Simulation summary

Ti16Sn3TeO40 [P1] by r²SCANh → formation energy per atom -2.98 eV per atom
Hf8C4N3 [C2/m] by r²SCAN+rVV10 → formation energy per atom -1.47 eV per atom
gamma-LiBO2 by DFT-r2SCAN → formation energy per atom -2.56 eV per atom; vs measured: LiBO2 (P21/c): formation enthalpy -1032.2 kJ/mol (298.15 K)
Sn3Nb4O16 [Immm] by DFT-HSE06 → formation energy per atom -2.27 eV per atom
Mg3Pt17Ga4 [P422] by DFT-r2SCAN → formation energy per atom -0.58 eV per atom
CsNb5W4Si18N36 [Cm] by DFT-r2SCAN → formation energy per atom -1.15 eV per atom
OsC2O2I2 [Cc] by r²SCAN+rVV10 → formation energy per atom -0.56 eV per atom
Li2ZnZr2N4 [Pm] by DFT-HSE06 → formation energy per atom -1.13 eV per atom